Calculated properties

GW (G0W0@PBE) predicts that B3 ZnO has a calculated band-gap energy of 1.50 eV. When it is measured, the band gap is 3.27 eV (zinc blende).

LDA predicts that InGaAl2N4 (P-42m) has a calculated band-gap energy of 2.08 eV.

GGA-PBEsol predicts that GeSi5 (Imm2) (pressurized to 4 GPa) has a calculated band-gap energy of 0.37 eV.

GW (G0W0@PBE) gives LiNbO3 (Pm-3m) a calculated band-gap energy of 2.71 eV. Experiment gives LiNbO3 (trigonal, R3c) a band gap of 4.2 eV (single crystal).

GW (G0W0@PBE) predicts that ScTaO4 (P-4m2) (constrained to the AlTaO4 lattice) has a calculated band-gap energy of 3.86 eV.

GGA-PBE predicts that Na2Ga2S3Se (Pm) has a calculated band-gap energy of 0.00 eV.

r²SCAN predicts that InBPAs (P3m1) (biaxially strained by -1.6% in the (10-10) plane) has a calculated band-gap energy of 0.00 eV.

GGA-PBE gives Pt2PdNiGe4 (Pm) (-1.5% strain applied along the [001] axis) a calculated band-gap energy of 0.00 eV.

LDA gives SrPbTiSnO6 (P42/mmc) a calculated band-gap energy of 2.42 eV.

HSEsol predicts that ordered Cd0.8Zn0.2Se (I-4m2) (+0.8% strain applied along the [001] axis) has a calculated band-gap energy of 1.45 eV.

SCAN predicts that cubic Nb3Sn has a calculated band-gap energy of 0.00 eV. Experimentally, it has a band gap of 0 eV (A15, a metal, no gap).

GGA-PBE predicts that In2GaN3 (P3m1) (+1.5% shear strain between [1-100] and [0001]) has a calculated band-gap energy of 0.23 eV.